DFT results

Compound & System & Theory & Remark & Result \\
\hline
amorphous SiO₂ with 4.1 OH per nm², carrying the product of O-H* + MoO₂Br₂ → O-MoO₂Br* + HBr & H2 adsorbed, 1.45 nm² of surface per supercell & transition-state theory on HSE06-D3(BJ)//r2SCAN+rVV10 & not checked against measurements; one patch of a glass that a learned potential made; the slab has a lower form & molecular desorption activation energy from the local Arrhenius slope at 250 °C 0.07 eV; log10 k_des (k_des in s⁻¹) for desorption of the intact molecule at 150 °C 12.1; log10 k_des (k_des in s⁻¹) for desorption of the intact molecule at 250 °C 12.3; log10 k_des (k_des in s⁻¹) for desorption of the intact molecule at 350 °C 12.4; log10 k_des (k_des in s⁻¹) for desorption of the intact molecule at 450 °C 12.5 \\
bare W(110) & chlorotrimethylsilane adsorbed, 1.13 nm² cell & transition-state theory on optB88-vdW//r2SCAN+rVV10 & not checked against measurements & molecular desorption activation energy from the local Arrhenius slope at 250 °C 0.64 eV; log10 k_des (k_des in s⁻¹) for desorption of the intact molecule at 150 °C 8.3; log10 k_des (k_des in s⁻¹) for desorption of the intact molecule at 250 °C 9.8; log10 k_des (k_des in s⁻¹) for desorption of the intact molecule at 350 °C 10.7; log10 k_des (k_des in s⁻¹) for desorption of the intact molecule at 450 °C 11.4 \\
clean Ru(0001) surface & (1,3-cyclohexadiene)(p-cymene)ruthenium adsorbed on a full inhibitor layer of bis(dimethylamino)dimethylsilane (bound by SiMe2(NMe2)2 → SiC6H17N2* + ½ H2; 1.9 per nm²), 1.57 nm² of surface per supercell & transition-state theory on r2SCAN+rVV10 & not checked against measurements; with estimated vibrations & molecular desorption activation energy from the local Arrhenius slope at 250 °C 0.67 eV; lg(A/s⁻¹) for desorption of the undissociated molecule, T = 250 °C 18.9; log10 k_des (k_des in s⁻¹) for desorption of the intact molecule at 150 °C 11.0; log10 k_des (k_des in s⁻¹) for desorption of the intact molecule at 250 °C 12.5 \\
amorphous Si₃N₄ with surface densities of 4.3 NH₂ and 4.3 NH per nm² & methoxo(methyl)bis(methylcyclopentadienyl)hafnium adsorbed on a full inhibitor layer of acetic acid (bound by AcOH + NH2* → C2H3O2* + NH3; 4.3 per nm²), 1.16 nm² of surface per supercell & transition-state theory on HSE06-D3(BJ)//r2SCAN+rVV10 & not checked against measurements; one patch of a glass that a learned potential made; the slab has a lower form; with estimated vibrations & molecular desorption activation energy from the local Arrhenius slope at 250 °C 0.76 eV; log10 k_des (k_des in s⁻¹) for desorption of the intact molecule at 150 °C 9.7; log10 k_des (k_des in s⁻¹) for desorption of the intact molecule at 250 °C 11.5; log10 k_des (k_des in s⁻¹) for desorption of the intact molecule at 350 °C 12.6 \\
amorphous Al₂O₃ with 7.2×10¹⁴ OH/cm² & WCl5 adsorbed on a full inhibitor layer of acetylacetone (enol) (bound by Hacac + OH* → C5H7O2* + H2O; 3.6 per nm²), 1.11 nm² of surface per supercell & transition-state theory on rev-vdW-DF2//r2SCAN+rVV10 & not checked against measurements; one patch of a glass that a learned potential made; the slab has a lower form; with estimated vibrations & molecular desorption activation energy from the local Arrhenius slope at 400 °C 0.52 eV; log10 k_des (k_des in s⁻¹) for desorption of the intact molecule at 250 °C 11.6; log10 k_des (k_des in s⁻¹) for desorption of the intact molecule at 400 °C 12.8 \\
bare TiN(100) & MoCl5 adsorbed on a full inhibitor layer of thiophene (bound by thiophene → C4H3S* + ½ H2; 3.9 per nm²), less one molecule per cell,, 1.78 nm² cell & transition-state theory on r2SCAN+rVV10 & not checked against measurements; its electronic state is in doubt; with estimated vibrations & molecular desorption activation energy from the local Arrhenius slope at 400 °C 3.90 eV; lg(A/s⁻¹) for desorption of the undissociated molecule, T = 400 °C 19.3; log10 k_des (k_des in s⁻¹) for desorption of the intact molecule at 250 °C -18.3; log10 k_des (k_des in s⁻¹) for desorption of the intact molecule at 400 °C -9.9; log10 k_des (k_des in s⁻¹) for desorption of the intact molecule at 550 °C -4.6 \\